Simulation summary

r2SCAN+rVV10 gives a shorted capacitor of polar (Pca21) Hf0.5Zr0.5O2 (111) between Ru(0001) electrodes (6 cation planes thick, ordered alloy, hcp Ru strained to fit the film, abrupt single-domain model, polarization counted from cubic fluorite, with Zn in place of all the outermost cations and 1 O removed for each outermost cation at its top interface, polarized away from the top interface, at the interface that the polarization points toward) (remark: not checked against measurements) a number of contacts per unit area between film O and electrode Ru atoms of 6.6 per nm², a shortest O(film)–Ru(electrode) distance of 2.05 Å, an average length of interfacial contacts between O atoms of the film and Ru atoms of the electrode of 2.09 Å, a number of contacts per unit area between film Zr and electrode Ru atoms of 17.7 per nm², a shortest Zr(film)–Ru(electrode) distance of 3.00 Å and an average length of interfacial contacts between Zr atoms of the film and Ru atoms of the electrode of 3.44 Å. r2SCAN+rVV10 gives a shorted capacitor of tetragonal (P42/nmc) HfO2 (100) between O-ended RuO2(100) electrodes (8 cation planes thick, clamped to the polar phase's lattice, pseudocubic indices, fourfold axis in the plane along the polar phase's long axis, rutile RuO2 strained to fit the film, abrupt single-domain model, at the narrower of its two interfaces) (remark: not checked against measurements; the film's middle turned polar; an electrode reconstructed; the film reconstructed here) a number of contacts per unit area between film O and electrode Ru atoms of 8.9 per nm², a shortest O(film)–Ru(electrode) distance of 1.89 Å, an average length of interfacial contacts between O atoms of the film and Ru atoms of the electrode of 2.02 Å, a number of contacts per unit area between film Hf and electrode O atoms of 10.2 per nm², a shortest Hf(film)–O(electrode) distance of 2.03 Å and an average length of interfacial contacts between Hf atoms of the film and O atoms of the electrode of 2.20 Å.